Computed values

The reaction B-N + CH3OH → B-OCH3 + H-N of one molecule with one B-N bond in amorphous SiBCN with 8% H (modelled as Si28B24N54C8H10) (at one 1.44 Å bond picked as typical, with the attacked B bonded to 2 N and 1 C, and the leaving N to 2 B and 1 Si at angles of 117° and 121° to the bond) was studied in r2SCAN+rVV10 (remark: the glass is a bond-switching model; this glass's gap and easiest reactions may be those of defects; the attacked bond doesn't fully break; counted from a lower form of the glass), where its change in zero-point energy from the isolated gas molecule and empty glass to the transition state equals -0.04 eV and its reaction-energy zero-point correction ΔZPE (free gas and pristine glass as reference) equals 0.08 eV.